DFT results

With DD-r²SCAN + one-dimensional multiphonon theory with HSE06 coupling, we obtain for Mg at the Si position complexed with a Si-site vacancy in 4H-SiC [P63mc] (on the hexagonal site of Si and the quasi-cubic site of Si, net spin 2 μB at charge -2 and 3 μB at charge -3) (remark: the same atoms are lower as another defect; the spin is unsure; may be a broken-symmetry spin state; the pair isn't bound at some charges; other routes probably dominate; such values missed their lab check badly, and real capture can be far faster) an electron-capture cross section of the -2 charge state at 300 K, direct multiphonon process of 1.1e-24 cm². With HSE06 + one-dimensional multiphonon theory, we obtain for Sc at the Ga position complexed with a native N interstitial in GaN (net spin 2 μB at charge +1 and 1 μB at charge 0) (remark: from an extrapolated curve; other routes probably dominate; depends on where the coupling is taken; such values missed their lab check badly, and real capture can be far faster) an electron-capture cross section of the +1 charge state at 300 K, direct multiphonon process of 2.6e-15 cm², an electron-capture cross section of the +1 charge state at 150 K, direct multiphonon process of 2.5e-15 cm², an electron-capture cross section of the +1 charge state at 450 K, direct multiphonon process of 2.5e-15 cm², an electron capture coefficient Cn at 300 K by direct multiphonon capture, initial charge state +1 of 6.7e-08 cm³/s and a thermal activation energy of σn near 300 K, electron capture at q = +1 of 0.00 eV.